| Compound | Space group | Case | Method | Remark | Result |
|---|---|---|---|---|---|
| HfSiO4 | I41/amd | Br migration by the interstitial mechanism, path: the lowest for long-range travel along one line, charge +1 | DFT (r2SCAN) | not checked against measurements | migration barrier E_m 0.25 eV |
| (101)-oriented alpha-cristobalite SiO2 with 4.9 Q3 Si-OH surface sites per nm² | - | band of the Si-O stretch of OH bonded to Si (mixed with the motion of the slab's own bonds; the lower in wavenumber of 2 such; one mode per cell) at the reacting site before the step O-HfCl3* + MeNH2 → O-HfCl2(NHMe)* + HCl (earlier: HfCl4 binds at O-H and loses Cl as HCl), 1.6 nm² cell | DFT (PBEsol) | not checked against measurements; rough, from few k-points | per-cell infrared absorption intensity summed over x and y in the surface plane 120 km/mol |
| Si2H6 adsorbed on Ru/Si-terminated CsCl-type RuSi(110) precovered with 14.4 Si per nm² | - | 0.97 nm² cell | RPBE//rev-vdW-DF2 | the same calculation in rev-vdW-DF2 missed its lab check on clean surfaces; an adsorbate has partly split; it may split as it lands; it binds differently on the clean surface | adsorption energy relative to that on the clean surface (positive = destabilized) 1.97 eV |
| reaction Rh(hfac)(CO)2* → Rh(CO)2* + hfac* on Rh(111) precovered with 4.5 C2H5 per nm² | - | 1.57 nm² cell, hfac: hexafluoroacetylacetonate | harmonic transition-state theory on RPBE//rev-vdW-DF2 | may be too fast, as any rise to the separated fragments isn't counted; the reactant is unbound in this method, so this means little | 200 °C forward rate constant, log10(k/s⁻¹) -21.8; 300 °C forward rate constant, log10(k/s⁻¹) -16.0; 400 °C forward rate constant, log10(k/s⁻¹) -11.9 |
| Zn replacing Hf near the interface of an amorphous HfO2 layer on amorphous InGaZnO4 | - | 0.5 Å into the amorphous HfO2 from interface 2, at a site bonded to 8 O | hybrid DFT (HSE06) | one site in one model; a metastable level; includes a wider rearrangement of the stack; involves a charge at which the stack's own anions bond to each other; not converged with the cell's size; this method missed its lab check | +2/+1 trap level above the valence band edge of amorphous InGaZnO4 1.54 eV; E_CBM(a-InGaZnO4) − ε(+2/+1) 1.08 eV; +2/+1 trap level above the valence band edge of amorphous HfO2 1.03 eV; E_CBM(a-HfO2) − ε(+2/+1) 4.53 eV; +1/0 trap level above the valence band edge of amorphous InGaZnO4 1.29 eV; E_CBM(a-InGaZnO4) − ε(+1/0) 1.33 eV |
| Ru(0001) with 1 ML of H in fcc sites | - | C atom (in a molecule with no bond to the surface; bonded to N and 2 C; C-N 1.38 Å, C-C 1.40 to 1.41 Å) of intact adsorbed benzotriazole, coverage 0.99 per nm² | PBEsol ΔSCF on r²SCAN+rVV10 geometries | not checked against measurements; a charge-transfer final state, so the main line may lie higher | core-level C 1s binding-energy shift (relative to C bonded to N and 2 C in gaseous benzotriazole, 1.38, 1.40 and 1.41 Å from its heavy neighbours, after adding the adsorbate-free surface's work function) -1.17 eV |
| clean AlAs(001)-c(4×4)β surface | - | reaction H2S(g) → SH* + H* (dissociative adsorption) at the two atoms of one dimer (bare As and bare As), the dimer is the middle one of its block, 1.28 nm² cell | transition-state theory on rev-vdW-DF2//r²SCAN+rVV10 | r2SCAN+rVV10 missed its lab check on barriers | common logarithm of the reaction rate in s⁻¹ per open site under 1 Torr of reactant gas at 400 °C -4.8; common logarithm of the reaction rate in s⁻¹ per open site under 1 Torr of reactant gas at 550 °C -3.3; common logarithm of the reaction rate in s⁻¹ per open site under 1 Torr of reactant gas at 700 °C -2.3 |
| amorphous phase of In-Ga-Zn-O with 2:1:3 cation stoichiometry | - | O atom (bonded to 3 In and 1 Zn; 2.96 Å from the defect) at an O vacancy (charge 0; the missing O was bonded to 1 Ga and 2 Zn; nearest metals Ga at 1.4 Å, Zn at 1.5 Å, Zn at 2.1 Å, Zn at 3.1 Å and In at 3.5 Å) | DFT (r2SCAN) | such values missed their lab check; a learned potential made the glass; the sign means little, as η is near 1 | nuclear quadrupole coupling constant C_Q of ¹⁷O 3.14 MHz; η_Q 0.92 |